Computed values

Q: What does PBE0 give for HgBe4S5 (space group I-4m2) (-3% uniaxial strain along [110])?
A: The theoretical direct band gap is 3.760 eV.

Q: What does GGA-PBEsol give for CaBi2O6 (space group P-31m) (-0.5% biaxial strain in the (0001) plane)?
A: The lowest Γ-point phonon frequency excluding acoustic modes (imaginary reported as negative) is 71.23 cm-1.

Task: estimate the GGA-PBEsol result for RhPtAl2 (space group I4/mmm).
Answer: mean atomic volume 13.7 Å³/atom

Task: estimate the GGA-PBEsol result for LaPtGeN (space group P4/nmm, No. 129).
Answer: crystal density 10.15 g/cm³, mean nearest-neighbour distance 2.141 Å, a-axis length 3.954 Å, lattice constant c 8.803 Å and mean bond length between the Pt site and its 4 nearest neighbours 2.479 Å